First-principles data

monoclinic Ti4K2O9 [C2/m], +1.2% uniaxial strain along [010] | GGA-PBEsol | effective mass of electrons 2.59 m_0
trigonal NiPt2Zr3Ge3 [P3m1], on the lattice of Ti3Pt2NiGe3 | HSEsol+SOC | effective mass of electrons 0.95 m_0
trigonal AlGa7Te3Se5 [P3m1] | TASK | effective mass of electrons 0.59 m_0
RbPaF6 [Cmme], at 5 GPa | r2SCAN+D3(BJ) (remark: doubtful) | effective mass of electrons 6.39 m_0
orthorhombic S [Cmcm], at 1.5 GPa | HSE06+D3 | effective mass of electrons 0.29 m_0
Cu2MnI4 [Fmm2] | GGA-PBEsol (remark: doubtful) | effective mass of electrons 3.26 m_0
tetragonal CaSbNO2 [I4/mcm] | LAK | effective mass of electrons 0.26 m_0
beta-SnSe [Cmcm], -1% uniaxial strain along [001] | r2SCAN+rVV10 (remark: doubtful: the gap is so narrow that the bands may be inverted) | effective mass of electrons 0.19 m_0
BiSe2 [C2/m], +0.75% biaxial strain in the (001) plane | r2SCAN+D3(BJ) | effective mass of electrons 0.22 m_0
orthorhombic perovskite MgGeO3 | r2SCAN meta-GGA | effective mass of electrons 0.40 m_0
theta-Al2O3 [C2/m], +2.25% shear strain between [100] and [010] | mBJ (remark: doubtful: the differences between the cells may be largely numerical noise or rounding) | effective mass of electrons 0.43 m_0
Al7PAs2Sb4 [R3m], at 6 GPa | r2SCAN meta-GGA | effective mass of electrons 0.34 m_0
tetragonal PdSr2H4 [I4/mmm] | r2SCAN meta-GGA | effective mass of electrons 0.43 m_0
Cs3NaNb4O12 [Im-3m] | GGA-PBEsol | effective mass of electrons 0.38 m_0
monoclinic Al2Mg3P4 [C2/c] | GGA-PBEsol | effective mass of electrons 0.33 m_0
thortveitite-type Mg2As2O7, +2% uniaxial strain along [010], other dimensions held | r2SCAN meta-GGA | effective mass of electrons 0.41 m_0